Calculated properties

Ba8CaAl12GeO24 [Pm-3m, #221]
functional: r2SCAN meta-GGA
ΔH_f: -3.05 eV/atom